[PBEsol] Al4CuRu [R-3m], point defect V_Cu[0], 24-atom supercell, elemental reference states: formation energy = 1.1 eV
[PBE] As4P3Br3, point defect V_As[0] (next to 4 P) in a sheet, 30-atom supercell, elemental reference states (remark: doubtful): formation energy = 0.8 eV
[PET-OMat-S (machine-learned potential)] RhCoAl2 [P4/mmm], neutral Rh-on-Co antisite, 32-atom cell, from the pure elements: formation energy = -0.9 eV
[LDA] Si3CGe2 [Cm], neutral C-on-Ge antisite, 30-atom cell, from the pure elements (remark: doubtful: it includes the strain energy of another functional's geometry): formation energy = 1.9 eV
[PBE] ZrHfSi2O8 [I-4m2], point defect V_Si[0] (site 1 of 2), 36-atom supercell, elemental reference states: formation energy = 14.7 eV
[PBEsol] beta-lithium alanate, point defect V_Li[0], 60-atom supercell, elemental reference states: formation energy = 3.6 eV
[r²SCAN+SOC] WNbGeSi3 [Pm], point defect Ge_Si[0] (next to 4 Ge, 3 Nb, 1 Si and 2 W), 24-atom supercell, elemental reference states (remark: doubtful: it includes the strain energy of another functional's geometry): formation energy = 0.5 eV
[PBEsol] Fe2Pt3Ni3 [Pmm2], neutral Fe vacancy (site 1 of 2), 32-atom cell, from the pure elements: formation energy = 1.6 eV
[PBE] SnPbSe2 [P4/nmm], point defect H_i[0], 32-atom supercell, elemental reference states (remark: doubtful): formation energy = 1.2 eV
[r²SCAN+rVV10] Ti2MnCo [Fm-3m], neutral Mn-on-Co antisite, 32-atom cell, from the pure elements (remark: doubtful: it includes the strain energy of another functional's geometry): formation energy = 0.4 eV
[PBE] Ga4AsP3 [P-43m], point defect O_i[0], 32-atom supercell, elemental reference states: formation energy = -1.3 eV
[MACE-MPA-0 (machine-learned potential)] Ti2SiGe [P2/m], point defect V_Ge[0], 24-atom supercell, elemental reference states: formation energy = 1.7 eV